## Ta4AlC3 MAX phase, neutral C vacancy, C-rich conditions
DFT-r2SCAN results
formation enthalpy: 0.6 eV

## monoclinic indium tantalate, neutral O vacancy, O-rich conditions
r2SCAN+rVV10 results
formation enthalpy: 5.2 eV

## Y12Si5S28 (P3), neutral S vacancy, S-rich
DFT-r2SCAN results
formation enthalpy: 2.6 eV

## Ho2IrGa3 (Cm), neutral Ga vacancy, Ga-rich
DFT-r2SCAN results
formation enthalpy: 1.7 eV

## Ta3Fe8Ga (P3m1), neutral Fe vacancy, Fe-rich
DFT-r2SCAN results
formation enthalpy: 1.4 eV

## ZnGa2GeN4 (Pmn21, #31), neutral N vacancy, N-rich conditions
DFT-r2SCAN results
formation enthalpy: 3.7 eV

## Y3Co2B2N3 (I4/mmm), neutral N vacancy, N-rich
DFT-r2SCAN results
formation enthalpy: 3.4 eV

## MgNi2O3(O2) (Cmcm), neutral O vacancy, O-rich
DFT-r2SCAN results
formation enthalpy: 0.2 eV

## Bi4Rh3IrS4 (bismuth rhodium iridium sulfide) (R3, #146), neutral S vacancy, S-rich conditions
DFT-r2SCAN results
formation enthalpy: 2.9 eV

## Magnéli phase V7O13, neutral vanadium vacancy, V-rich conditions
r2SCAN+U results
formation enthalpy: 4.0 eV

## BiScSe (Pnma), neutral Se vacancy, Se-rich
DFT-r2SCAN results
formation enthalpy: 4.4 eV

## Li2SnN2 (lithium tin nitride) (P-3m1, #164), neutral N vacancy, N-rich conditions
DFT-r2SCAN results
formation enthalpy: 3.4 eV

## ScCrTeO6 (P321, #150), neutral O vacancy, O-rich conditions
r2SCAN+U results
formation enthalpy: 3.8 eV

## BaAg2Al3 intermetallic (P6/mmm, #191), neutral Ba vacancy, Ba-rich conditions
DFT-r2SCAN results
formation enthalpy: 2.9 eV

## BaAuSn3 intermetallic (I4mm, #107), neutral Sn vacancy, Sn-rich conditions
DFT-r2SCAN results
formation enthalpy: 0.8 eV

## LaMg2Ag4 intermetallic (I4/mmm, #139), neutral La vacancy, La-rich conditions
DFT-r2SCAN results
formation enthalpy: 3.0 eV

## NiPtO2 (nickel platinum oxide) (R-3m, #166), neutral O vacancy, O-rich conditions
r2SCAN+U results
formation enthalpy: 3.2 eV

## Ba2Ga3Ge (barium gallium germanide) (Pmm2, #25), neutral Ga vacancy, Ga-rich conditions
r2SCAN+rVV10 results
formation enthalpy: 1.4 eV

## Bi2Sb2Te3Se3 (R3m, #160), neutral Sb vacancy, Sb-rich conditions
r2SCAN+rVV10 results
formation enthalpy: 1.4 eV

## Zr4CuN2 (zirconium copper nitride) (Cmcm, #63), neutral N vacancy, N-rich conditions
DFT-r2SCAN results
formation enthalpy: 4.3 eV

## Sb2AsTe (R-3m, #166), neutral Sb vacancy, Sb-rich conditions
r2SCAN+rVV10 results
formation enthalpy: -0.3 eV

## V4AlSiC2 (P-6m2, #187), neutral Si vacancy, Si-rich conditions
DFT-r2SCAN results
formation enthalpy: 1.4 eV

## Cs2Pd3S4 (cesium palladium sulfide) (Fmmm, #69), neutral S vacancy, S-rich conditions
DFT-r2SCAN results
formation enthalpy: 2.3 eV

## SrPtSn intermetallic (Pnma, #62), neutral Sn vacancy, Sn-rich conditions
DFT-r2SCAN results
formation enthalpy: 1.8 eV

## Na3Ba3Au2 (P-62m), neutral Na vacancy, Na-rich
DFT-r2SCAN results
formation enthalpy: 0.2 eV

## BiCo2O6 (bismuth cobalt oxide) (P-31m, #162), neutral O vacancy, O-rich conditions
DFT-r2SCAN results
formation enthalpy: 1.6 eV

## lithium beryllium silicate (Li2BeSiO4) (Pc, #7), neutral Si vacancy, Si-rich conditions
DFT-r2SCAN results
formation enthalpy: 14.0 eV

## O3-NaCrO2 (R-3m), neutral O vacancy, O-rich
r2SCAN+U results
formation enthalpy: 5.8 eV

## NaTbSi2O6 (P-1, #2), neutral O vacancy, O-rich conditions
DFT-r2SCAN results
formation enthalpy: 5.7 eV

## Ca2Ti3O8 (calcium titanium oxide) (C2/m, #12), neutral O vacancy, O-rich conditions
DFT-r2SCAN results
formation enthalpy: 6.0 eV

## AgCu2PS4 (Pmn21, #31), neutral Cu vacancy, Cu-rich conditions
DFT-r2SCAN results
formation enthalpy: 0.4 eV

## wurtzite cadmium telluride (P63mc, #186), neutral Cd vacancy, Cd-rich conditions
r2SCAN+rVV10 results
formation enthalpy: 2.7 eV